First-principles data

Q: What does HSE06 ΔSCF give for an Al atom (bonded to 4 O at 1.70 to 1.84 Å; 3.0 Å from the defect's centre; 1.9 Å into the amorphous Al2O3 from the interface) at an O vacancy with added S (charge +2; 0.7 Å into the amorphous InGaZnO4 from the interface) in a stack of bilayer of a-Al$_{2}$O$_{3}$ on top of a-InGaZnO$_{4}$ (remark: atoms' shifts narrowly missed their lab check; one small model of the interface; includes a wider rearrangement of the stack; atoms move off their sites; the frozen core made Al's shifts 12% off in test molecules)?
A: The Al 2p binding energy shift relative to the average inside the defect-free amorphous Al$_{2}$O$_{3}$ is 0.58 eV.

Q: What does PBEsol ΔSCF on r2SCAN geometries give for O on As's site next to O on As's site in zinc-blende AlAs in F-43m (charge +2, atom: Al with 2 O at 1.89 Å and 2 As at 2.58 Å, 1.9 Å from the defect) (remark: such values missed their lab check, which had only other elements; one k-point can split like atoms by about 0.3 eV)?
A: The Al 2p binding energy shift with respect to the pristine bulk is 2.04 eV.

Q: What does PBEsol ΔSCF on HSE06 geometries give for an Al atom (bonded to 3 O at 1.75 to 1.81 Å and 1 In at 2.89 Å; 1.6 Å from the defect's centre; 0.3 Å into the amorphous Al2O3 from the interface) at an O vacancy (charge 0; 0.6 Å into the amorphous In3GaZn2O8 from the interface) in a stack of bilayer of a-Al$_{2}$O$_{3}$ on top of a-In$_{3}$GaZn$_{2}$O$_{8}$ (remark: atoms' shifts narrowly missed their lab check; one small model of the interface; the frozen core made Al's shifts 12% off in test molecules)?
A: The Al 2p binding energy shift relative to the average inside the defect-free amorphous Al$_{2}$O$_{3}$ is -0.44 eV, the Al 2p ΔBE (initial-state part, ref. mean BE inside a-Al$_{2}$O$_{3}$ without the defect) is 0.49 eV and the final-state term in ΔE$_{B}$(Al 2p), taking the interior mean of the defect-free amorphous Al$_{2}$O$_{3}$ as zero is -0.93 eV.

Q: What does r2SCAN ΔSCF on HSE06 geometries give for an Al atom (bonded to 3 N at 1.87 to 1.88 Å and 1 S at 2.25 Å; bonded to the added S; 1.7 Å into the Al0.25Ga0.75N from the interface at the N face (000-1) of Al0.25Ga0.75N) at an N dangling bond (backed by three Al) with S in place of the N (charge 0; 0.7 Å into the Al0.25Ga0.75N from the interface at the N face (000-1) of Al0.25Ga0.75N) in a stack of Al$_{2}$O$_{3}$ film on the Al$_{0.25}$Ga$_{0.75}$N(0001) substrate (remark: atoms' shifts narrowly missed their lab check; one small model of the interface; the glass has partly ordered; the frozen core made Al's shifts 12% off in test molecules)?
A: The XPS binding-energy shift of Al 2p from the same atom's defect-free value is -0.03 eV.

Task: estimate the r2SCAN ΔSCF on HSE06 geometries result for an Al atom (bonded to 5 O at 1.78 to 1.96 Å; 3.5 Å from the defect's centre; 2.3 Å into the amorphous Al2O3 from the interface) at interstitial H (charge +1; 1.8 Å into the amorphous Al2O3 from the interface) in a stack of bilayer of a-ZrO$_{2}$ on top of a-Al$_{2}$O$_{3}$ (remark: atoms' shifts narrowly missed their lab check; one small model of the interface; the frozen core made Al's shifts 12% off in test molecules).
Answer: Al 2p binding energy shift relative to the average inside the defect-free amorphous Al$_{2}$O$_{3}$ 0.39 eV

Q: What does HSE06 ΔSCF give for an Al atom (bonded to 1 F at 1.74 Å, 4 O at 1.91 to 2.19 Å and 1 As at 2.66 Å; bonded to the added F; 1.2 Å into the amorphous Al2O3 from the interface) at an As dangling bond (backed by one Al, one Ga and one In) with added F (charge -1; spin moment 1 μB; 0.3 Å into the In0.5Ga0.5As from the interface) in a stack of overlayer of Al$_{2}$O$_{3}$ on (001)-oriented In$_{0.5}$Ga$_{0.5}$As terminated by arsenic atoms (remark: atoms' shifts narrowly missed their lab check; one small model of the interface; the alloy is an ordered stand-in; the mean of any spin-split line; the passivant doesn't stay bonded at the defect; the defect has rebonded away from its first site; the frozen core made Al's shifts 12% off in test molecules)?
A: The Al 2p binding energy shift relative to the average inside the defect-free amorphous Al$_{2}$O$_{3}$ is -0.98 eV.